Simulation summary

Crystal  Case  Method  Remark  Result
O-covered Mo(110) (0.50 ML, threefold sites, 2×1)  Cl atom (in Cl3Hf; bonded to Hf) of the adsorbed product of the step HfCl4 → HfCl3* + Cl*, surface coverage 0.89 nm⁻²  PBEsol ΔSCF on r²SCAN+rVV10 geometries  its lab check passed, but had no case like this; the product may have lower forms  core-level Cl 2p3/2 binding energy (from the Fermi level, calibrated to one measured line) 199.03 eV
NH2- and H-passivated Si(100)-2×1 (one of each per dimer, NH2 lining one side of the row and H the other)  Cl atom (bonded to Al; one of 3 alike) of intact adsorbed AlCl3, surface coverage 0.85 nm⁻²  HSE06 ΔSCF on r²SCAN+rVV10 geometries  its lab check passed, but had no case like this  core-level Cl 2p3/2 binding energy (from the vacuum level of the adsorbate-free surface, calibrated to one measured line) 203.36 eV
W(110) (clean surface)  Cl atom (bonded to 3 W of the surface) of reacted HfCp2Cl2 (split into C10H9ClHf (on W), H (on W) and Cl (on W)), surface coverage 0.88 nm⁻²  PBEsol ΔSCF on r²SCAN+rVV10 geometries  its lab check passed, but had no case like this; other products may be lower  core-level Cl 2p3/2 binding energy (from the Fermi level, calibrated to one measured line) 199.77 eV
bare NiSi(010), in the setting Pnma, whose b is the shortest axis  Cl atom (bonded to Mo, and to 2 Ni of the surface) of intact adsorbed MoCl5, coverage 0.89 per nm²  RPBE ΔSCF on r²SCAN+rVV10 geometries  its lab check passed, but had no case like this; the thin slab distorts; the surface is metastable, as it has a lower form; partly dissociated, with a bond stretched by over 18%; at best metastable, as a reacted form is lower  core-level Cl 2p3/2 binding energy (from the Fermi level, calibrated to one measured line) 198.24 eV
a-Al2O3 (7.2 F/nm²)  Cl atom (in Cl3Hf; bonded to Hf; Cl-Hf 2.33 Å) of reacted HfCl4 (split into Cl3Hf (on F and O) and Cl (on Al)), surface coverage 0.90 nm⁻²  PBEsol ΔSCF on r²SCAN+rVV10 geometries  its lab check passed, but had no case like this; one small patch, and a learned potential made the glass; the surface is metastable, as it has a lower form; other products may be lower  core-level Cl 2p3/2 binding energy (from the vacuum level of the adsorbate-free surface, calibrated to one measured line) 205.31 eV
(0001) surface of β-Si3N4 with NH2 and NH coverages of 6.0 and 6.0 nm⁻²  Cl atom (bonded to In; one of 3 alike) of intact adsorbed InCl3, surface coverage 0.67 nm⁻²  PBEsol ΔSCF on r²SCAN+rVV10 geometries  its lab check passed, but had no case like this  core-level Cl 2p3/2 binding energy (from the vacuum level of the adsorbate-free surface, calibrated to one measured line) 202.93 eV
hydroxylated monoclinic HfO2(-111), with 2.3 terminal OH and 2.3 bridging OH per nm²  Cl atom (in Cl5Si2; bonded to Si; Cl-Si 2.04 Å; one of 2 alike) of reacted Si2Cl6 (split into Cl5Si2 (on Hf and O) and Cl (on Hf)), coverage 0.76 per nm²  r²SCAN ΔSCF on r²SCAN+rVV10 geometries  its lab check passed, but had no case like this; other products may be lower  core-level Cl 2p3/2 binding energy (from the vacuum level of the adsorbate-free surface, calibrated to one measured line) 204.61 eV
gaseous trichlorooxovanadium (VOCl3)  Cl atom (bonded to V; one of 3 alike), isolated molecule  r²SCAN ΔSCF on r²SCAN+rVV10 geometries  its lab check passed, but lacked some of these elements  core-level Cl 2p3/2 binding energy (from the vacuum level, calibrated to one measured line) 206.23 eV; core-level Cl 2p3/2 binding-energy shift (relative to Cl bonded to H in gaseous HCl) -1.16 eV; initial-state part of the Cl 2p3/2 shift (relative to Cl bonded to H in gaseous HCl) 0.53 eV; final-state (screening) part of the Cl 2p3/2 shift (relative to Cl bonded to H in gaseous HCl) -1.69 eV
a-SiO2 (4.1 OH/nm²)  Cl atom (in Cl2HOSi; bonded to Si; one of 2 alike) of the adsorbed product of the step O-SiCl3* + H2O → O-SiCl2(OH)* + HCl (earlier: SiCl4 binds at O-H and loses Cl as HCl), surface coverage 0.69 nm⁻²  PBEsol ΔSCF on r²SCAN+rVV10 geometries  its lab check passed, but had no case like this; one small patch, and a learned potential made the glass; the surface is metastable, as it has a lower form; the product may have lower forms  core-level Cl 2p3/2 binding energy (from the vacuum level of the adsorbate-free surface, calibrated to one measured line) 205.88 eV
Ru(0001), with a full layer of H in fcc hollows  Cl atom (bonded to 3 Ru of the surface) of adsorbed atomic Cl, coverage 0.99 per nm²  r²SCAN ΔSCF on r²SCAN+rVV10 geometries  -  core-level Cl 2p3/2 binding energy (from the Fermi level, calibrated to one measured line) 198.38 eV
Rh(111) (clean surface)  Cl atom (in Cl4Nb; bonded to Nb, and to Rh of the surface; one of 3 alike) of reacted NbCl5 (split into Cl4Nb (on Rh) and Cl (on Rh)), surface coverage 1.01 nm⁻²  PBEsol ΔSCF on r²SCAN+rVV10 geometries  its lab check passed, but had no case like this; other products may be lower  core-level Cl 2p3/2 binding energy (from the Fermi level, calibrated to one measured line) 198.52 eV
Ir(111) (clean surface)  Cl atom (in Cl2Ga; bonded to Ga, and to Ir of the surface) of reacted GaCl3 (split into Cl2Ga (on Ir) and Cl (on Ir)), surface coverage 0.98 nm⁻²  r²SCAN ΔSCF on r²SCAN+rVV10 geometries  its lab check passed, but had no case like this; other products may be lower  core-level Cl 2p3/2 binding energy (from the Fermi level, calibrated to one measured line) 197.96 eV